{"formula": "titanium diboride (TiB2)", "sg": "P6/mmm", "case": "nickel dopant on a boron site, chemical-potential range limited by precipitation of the pure elements or by vacancies forming spontaneously, without other compounds as competing phases", "xc": "RPBE on r²SCAN geometries", "remark": "not checked against measurements; may not be converged with the cell's size", "dissolution energy of Ni from bulk Ni (Ti-rich) [eV]": 1.41, "dissolution energy of Ni from bulk Ni (B-rich) [eV]": 2.96}
{"formula": "interstitial Cu in a-SiCN:H with 39 at.% H", "case": "q = +2 e, Fermi level in mid-gap, arithmetic mean over the global-minimum sites of the cells", "xc": "PBEsol on r²SCAN geometries", "remark": "not checked against measurements; the glass is a bond-switching model; an electronic state is unsure; the glass settled further in some cells", "solution energy with bulk copper as the reference state [eV]": 4.27, "dissolution energy with respect to a free Cu atom [eV]": 0.20}